Simulation summary

Within scalar-relativistic r2SCAN, a two-atom system of uncharged Cr and W in free space (most stable electronic state found within the spin-unrestricted approach) is found to have an expectation value of S² (1.3 Å apart) of 0.11, an expectation value of S² (1.4 Å apart) of 0.07, an expectation value of S² (1.5 Å apart) of 0.00, an expectation value of S² (1.6 Å apart) of 0.02, an expectation value of S² (1.8 Å apart) of 1.77 and an expectation value of S² (2 Å apart) of 2.97. a two-atom system of uncharged P and Cd in free space (most stable electronic state found within the spin-unrestricted approach) was studied in scalar-relativistic r2SCAN, where its expectation value of S² (1.2 Å apart) equals 0.76, its expectation value of S² (1.3 Å apart) equals 0.76, its expectation value of S² (1.4 Å apart) equals 0.76, its expectation value of S² (1.5 Å apart) equals 0.76, its expectation value of S² (1.6 Å apart) equals 0.76 and its expectation value of S² (1.8 Å apart) equals 0.76. Within scalar-relativistic r2SCAN, an isolated pair of neutral Pd and Cd atoms (lowest electronic state found, spin-unrestricted) is found to have an expectation value of S² (0.8 Å apart) of 0.00, an expectation value of S² (0.9 Å apart) of 0.00, an expectation value of S² (1 Å apart) of 6.01, an expectation value of S² (1.1 Å apart) of 2.21, an expectation value of S² (1.2 Å apart) of 2.01 and an expectation value of S² (1.3 Å apart) of 0.00. Within scalar-relativistic r2SCAN, a two-atom system of uncharged V and Hg in free space (most stable electronic state found within the spin-unrestricted approach) is found to have an expectation value of S² (2.2 Å apart) of 8.76, an expectation value of S² (2.4 Å apart) of 8.76 and an expectation value of S² (2.6 Å apart) of 8.76. an isolated pair of neutral Ti and Tl atoms (lowest electronic state found, spin-unrestricted) was studied in scalar-relativistic r2SCAN, where its expectation value of S² (0.7 Å apart) equals 3.77, its expectation value of S² (0.8 Å apart) equals 3.77, its expectation value of S² (0.9 Å apart) equals 3.76, its expectation value of S² (1 Å apart) equals 3.77, its expectation value of S² (1.1 Å apart) equals 3.77 and its expectation value of S² (1.2 Å apart) equals 8.76. Within scalar-relativistic r2SCAN, a two-atom system of uncharged Ca and V in free space (most stable electronic state found within the spin-unrestricted approach) is found to have an expectation value of S² (0.2 Å apart) of 0.75, an expectation value of S² (0.25 Å apart) of 0.78, an expectation value of S² (0.3 Å apart) of 0.77, an expectation value of S² (0.35 Å apart) of 0.79, an expectation value of S² (0.4 Å apart) of 0.75 and an expectation value of S² (0.45 Å apart) of 0.75. a two-atom system of uncharged He and Zr in free space (most stable electronic state found within the spin-unrestricted approach) was studied in scalar-relativistic r2SCAN, where its expectation value of S² (0.3 Å apart) equals 6.01, its expectation value of S² (0.35 Å apart) equals 6.01, its expectation value of S² (0.4 Å apart) equals 6.01, its expectation value of S² (0.45 Å apart) equals 6.01, its expectation value of S² (0.5 Å apart) equals 6.01 and its expectation value of S² (0.6 Å apart) equals 6.00. Within scalar-relativistic r2SCAN, an isolated pair of neutral Ar and Rb atoms (lowest electronic state found, spin-unrestricted) is found to have an expectation value of S² (1.8 Å apart) of 0.75, an expectation value of S² (2 Å apart) of 0.75, an expectation value of S² (2.2 Å apart) of 0.75, an expectation value of S² (2.4 Å apart) of 0.75, an expectation value of S² (2.6 Å apart) of 0.75 and an expectation value of S² (2.8 Å apart) of 0.75. a two-atom system of uncharged Ge and Kr in free space (most stable electronic state found within the spin-unrestricted approach) was studied in scalar-relativistic r2SCAN, where its expectation value of S² (0.25 Å apart) equals 2.00, its expectation value of S² (0.3 Å apart) equals 0.00, its expectation value of S² (0.35 Å apart) equals 0.00, its expectation value of S² (0.4 Å apart) equals 0.00, its expectation value of S² (0.45 Å apart) equals 0.00 and its expectation value of S² (0.5 Å apart) equals 0.00. a two-atom system of uncharged Cs and Ta in free space (most stable electronic state found within the spin-unrestricted approach) was studied in scalar-relativistic r2SCAN, where its expectation value of S² (1.5 Å apart) equals 6.02, its expectation value of S² (1.6 Å apart) equals 6.02, its expectation value of S² (1.8 Å apart) equals 6.03, its expectation value of S² (2 Å apart) equals 6.04, its expectation value of S² (2.2 Å apart) equals 12.01 and its expectation value of S² (2.4 Å apart) equals 12.01. a two-atom system of uncharged Ni and In in free space (most stable electronic state found within the spin-unrestricted approach) was studied in scalar-relativistic r2SCAN, where its expectation value of S² (1.3 Å apart) equals 0.82, its expectation value of S² (1.4 Å apart) equals 0.76, its expectation value of S² (1.5 Å apart) equals 0.76, its expectation value of S² (1.6 Å apart) equals 0.76, its expectation value of S² (1.8 Å apart) equals 0.76 and its expectation value of S² (2 Å apart) equals 0.78. Within scalar-relativistic r2SCAN, a two-atom system of uncharged S and Mo in free space (most stable electronic state found within the spin-unrestricted approach) is found to have an expectation value of S² (1.8 Å apart) of 6.03 and an expectation value of S² (2 Å apart) of 6.08. Within scalar-relativistic r2SCAN, a two-atom system of uncharged Ne and Tl in free space (most stable electronic state found within the spin-unrestricted approach) is found to have an expectation value of S² (0.6 Å apart) of 0.75, an expectation value of S² (0.7 Å apart) of 0.76, an expectation value of S² (0.8 Å apart) of 0.76, an expectation value of S² (0.9 Å apart) of 3.76, an expectation value of S² (1 Å apart) of 3.76 and an expectation value of S² (1.1 Å apart) of 3.76. Within scalar-relativistic r2SCAN, a two-atom system of uncharged Sc and Xe in free space (most stable electronic state found within the spin-unrestricted approach) is found to have an expectation value of S² (1.2 Å apart) of 8.76, an expectation value of S² (1.3 Å apart) of 3.76, an expectation value of S² (1.4 Å apart) of 3.76, an expectation value of S² (1.5 Å apart) of 0.76, an expectation value of S² (1.6 Å apart) of 0.76 and an expectation value of S² (1.8 Å apart) of 0.78. Within scalar-relativistic r2SCAN, an isolated pair of neutral B and Ga atoms (lowest electronic state found, spin-unrestricted) is found to have an expectation value of S² (1.4 Å apart) of 2.22, an expectation value of S² (1.5 Å apart) of 2.28, an expectation value of S² (1.6 Å apart) of 2.29 and an expectation value of S² (1.8 Å apart) of 2.23. Within scalar-relativistic r2SCAN, a two-atom system of uncharged O and Cl in free space (most stable electronic state found within the spin-unrestricted approach) is found to have an expectation value of S² (0.8 Å apart) of 0.76, an expectation value of S² (0.9 Å apart) of 0.76, an expectation value of S² (1 Å apart) of 0.76, an expectation value of S² (1.1 Å apart) of 0.76, an expectation value of S² (1.2 Å apart) of 0.76 and an expectation value of S² (1.3 Å apart) of 0.76. a two-atom system of uncharged Ti and Y in free space (most stable electronic state found within the spin-unrestricted approach) was studied in scalar-relativistic r2SCAN, where its expectation value of S² (2 Å apart) equals 8.85 and its expectation value of S² (2.2 Å apart) equals 9.04. an isolated pair of neutral Fe and Cd atoms (lowest electronic state found, spin-unrestricted) was studied in scalar-relativistic r2SCAN, where its expectation value of S² (0.3 Å apart) equals 0.00, its expectation value of S² (0.35 Å apart) equals 0.00, its expectation value of S² (0.4 Å apart) equals 0.00, its expectation value of S² (0.45 Å apart) equals 0.05, its expectation value of S² (0.5 Å apart) equals 0.72 and its expectation value of S² (0.6 Å apart) equals 0.00. a two-atom system of uncharged Mn and Re in free space (most stable electronic state found within the spin-unrestricted approach) was studied in scalar-relativistic r2SCAN, where its expectation value of S² (1.3 Å apart) equals 2.02, its expectation value of S² (1.4 Å apart) equals 2.03, its expectation value of S² (1.5 Å apart) equals 2.05, its expectation value of S² (1.6 Å apart) equals 2.13, its expectation value of S² (1.8 Å apart) equals 2.99 and its expectation value of S² (2 Å apart) equals 4.65. Within scalar-relativistic r2SCAN, a two-atom system of uncharged Cd and Hf in free space (most stable electronic state found within the spin-unrestricted approach) is found to have an expectation value of S² (1.5 Å apart) of 6.01, an expectation value of S² (1.6 Å apart) of 6.01, an expectation value of S² (1.8 Å apart) of 6.01, an expectation value of S² (2 Å apart) of 6.01, an expectation value of S² (2.2 Å apart) of 2.22 and an expectation value of S² (2.4 Å apart) of 2.21. an isolated pair of neutral Cr and Pt atoms (lowest electronic state found, spin-unrestricted) was studied in scalar-relativistic r2SCAN, where its expectation value of S² (0.7 Å apart) equals 6.03, its expectation value of S² (0.8 Å apart) equals 6.03, its expectation value of S² (0.9 Å apart) equals 6.03, its expectation value of S² (1 Å apart) equals 6.04, its expectation value of S² (1.1 Å apart) equals 6.04 and its expectation value of S² (1.2 Å apart) equals 6.01. Within scalar-relativistic r2SCAN, a two-atom system of uncharged Kr and Lu in free space (most stable electronic state found within the spin-unrestricted approach) is found to have an expectation value of S² (3.75 Å apart) of 0.89. Within scalar-relativistic r2SCAN, a two-atom system of uncharged Te and Bi in free space (most stable electronic state found within the spin-unrestricted approach) is found to have an expectation value of S² (0.4 Å apart) of 3.76, an expectation value of S² (0.45 Å apart) of 0.75, an expectation value of S² (0.5 Å apart) of 0.75, an expectation value of S² (0.6 Å apart) of 0.75, an expectation value of S² (0.7 Å apart) of 0.75 and an expectation value of S² (0.8 Å apart) of 3.77. Within scalar-relativistic r2SCAN, a two-atom system of uncharged Br and Pt in free space (most stable electronic state found within the spin-unrestricted approach) is found to have an expectation value of S² (1.4 Å apart) of 0.76, an expectation value of S² (1.5 Å apart) of 0.76, an expectation value of S² (1.6 Å apart) of 0.76, an expectation value of S² (1.8 Å apart) of 0.76, an expectation value of S² (2 Å apart) of 0.76 and an expectation value of S² (2.2 Å apart) of 0.78. an isolated pair of neutral Br and Os atoms (lowest electronic state found, spin-unrestricted) was studied in scalar-relativistic r2SCAN, where its expectation value of S² (0.35 Å apart) equals 0.77, its expectation value of S² (0.4 Å apart) equals 0.77, its expectation value of S² (0.45 Å apart) equals 0.77, its expectation value of S² (0.5 Å apart) equals 0.77, its expectation value of S² (0.6 Å apart) equals 0.76 and its expectation value of S² (0.7 Å apart) equals 0.76. a two-atom system of uncharged Mo and Ru in free space (most stable electronic state found within the spin-unrestricted approach) was studied in scalar-relativistic r2SCAN, where its expectation value of S² (1.3 Å apart) equals 2.01, its expectation value of S² (1.4 Å apart) equals 2.09, its expectation value of S² (1.5 Å apart) equals 2.29, its expectation value of S² (1.6 Å apart) equals 2.22, its expectation value of S² (1.8 Å apart) equals 2.17 and its expectation value of S² (2 Å apart) equals 2.30. an isolated pair of neutral P and Co atoms (lowest electronic state found, spin-unrestricted) was studied in scalar-relativistic r2SCAN, where its expectation value of S² (1.8 Å apart) equals 6.03 and its expectation value of S² (2 Å apart) equals 6.06. Within scalar-relativistic r2SCAN, a two-atom system of uncharged F and S in free space (most stable electronic state found within the spin-unrestricted approach) is found to have an expectation value of S² (0.1 Å apart) of 0.75, an expectation value of S² (0.125 Å apart) of 0.75, an expectation value of S² (0.15 Å apart) of 0.75, an expectation value of S² (0.2 Å apart) of 0.75, an expectation value of S² (0.25 Å apart) of 0.75 and an expectation value of S² (0.3 Å apart) of 0.75. Within scalar-relativistic r2SCAN, a two-atom system of uncharged Ar and Ru in free space (most stable electronic state found within the spin-unrestricted approach) is found to have an expectation value of S² (1.2 Å apart) of 2.01, an expectation value of S² (1.3 Å apart) of 2.01, an expectation value of S² (1.4 Å apart) of 2.01, an expectation value of S² (1.5 Å apart) of 2.01, an expectation value of S² (1.6 Å apart) of 2.01 and an expectation value of S² (1.8 Å apart) of 2.01. an isolated pair of neutral Mn and Fe atoms (lowest electronic state found, spin-unrestricted) was studied in scalar-relativistic r2SCAN, where its expectation value of S² (0.5 Å apart) equals 0.76, its expectation value of S² (0.6 Å apart) equals 3.75, its expectation value of S² (0.7 Å apart) equals 3.77, its expectation value of S² (0.8 Å apart) equals 3.76, its expectation value of S² (0.9 Å apart) equals 3.77 and its expectation value of S² (1 Å apart) equals 3.77. a two-atom system of uncharged F and Cs in free space (most stable electronic state found within the spin-unrestricted approach) was studied in scalar-relativistic r2SCAN, where its expectation value of S² (0.2 Å apart) equals 2.00, its expectation value of S² (0.25 Å apart) equals 2.00, its expectation value of S² (0.3 Å apart) equals 2.00, its expectation value of S² (0.35 Å apart) equals 2.00, its expectation value of S² (0.4 Å apart) equals 2.01 and its expectation value of S² (0.45 Å apart) equals 2.00. Within scalar-relativistic r2SCAN, an isolated pair of neutral F and Sc atoms (lowest electronic state found, spin-unrestricted) is found to have an expectation value of S² (0.125 Å apart) of 0.00, an expectation value of S² (0.15 Å apart) of 0.00, an expectation value of S² (0.2 Å apart) of 0.00, an expectation value of S² (0.25 Å apart) of 0.00, an expectation value of S² (0.3 Å apart) of 0.00 and an expectation value of S² (0.35 Å apart) of 0.00.